First-principles data

formula; space group; system; theory; remark; effective mass of electrons [m₀]
C₄H₄N₈; P2₁/c, #14; -; r²SCAN+D3(BJ); -; 1.66
C₆H₁₈BGaO; P2₁/c, #14; at 1 GPa; r²SCAN+D3(BJ)-ATM; doubtful: the cell isn't fully relaxed; 0.89
KAlSe₂; I4/mcm, #140; +2.4% biaxial strain parallel to (001); PBEsol+D3(BJ); -; 0.22
Mg₂Al₂Se₅; P3̄m1, #164; at 1 GPa; HSE06+D3; -; 0.20
CsGeBiI6; P312; -; mBEEF; -; 0.80
Sr₂ScTaO₆; P4/mmm, #123; -; DFT (LDA); doubtful; 0.41
Ca2LaNbO6; P21/c; -; DFT-PBEsol; -; 1.12
Rb₂MgCdF₆; Fm3̄m, #225; -; HLE16; -; 0.82